Simulation summary

We ran r2SCAN+D4 on AgI (P-3m1) and found that its calculated bandgap energy is 2.0 eV. Experiment gives AgI (phase not stated) a band gap of 2.8 eV (298 K).
When Ra2LaBiO6 (R-3) is calculated with r²SCAN, the static dielectric constant is 26.
When CuWO<sub>4</sub> (P2<sub>1</sub>) is calculated with r²SCAN, the E<sub>form</sub> is -1.7 eV atom⁻¹. As measured, CuWO4 (P-1) has a formation enthalpy of -1105 kJ/mol (298 K).
We ran r²SCAN on CdAl2GeN4 (Cmc21) and found that its average volume per atom is 12 A^3/atom.
When Rb<sub>2</sub>K<sub>2</sub>BeAs<sub>2</sub> (R-3m) is calculated with DD-RSH-CAM with spin-orbit coupling, the calculated bandgap difference (lowest direct − fundamental, DD-RSH-CAM) is 0.04 eV.
We ran r²SCAN on LiNiAlGe (I4/mmm) and found that its average volume per atom is 13 A^3/atom.
When MnHfO<sub>4</sub> (P2/c) is calculated with r2SCAN+U, the average volume per atom is 10 A^3/atom.
When CeCoAl<sub>6</sub> (P4/mmm) is calculated with r²SCAN, the average volume per atom is 18 A^3/atom.
When Na<sub>2</sub>Sr(AsO<sub>4</sub>)F (I4/mcm) is calculated with r²SCAN, the net magnetization is 0.0 μB per atom.
We ran r²SCAN on YCr<sub>2</sub>Ge<sub>2</sub> (I4/mmm) and found that its net magnetization is 0.0 μB per atom.
We ran r²SCAN on Ni<sub>5</sub>Be<sub>4</sub>P (P4/m) and found that its E<sub>form</sub> is -0.4 eV atom⁻¹.
When Cs<sub>2</sub>HgTe<sub>4</sub> (I-42d) is calculated with HSE06, the calculated bandgap energy is 1.6 eV.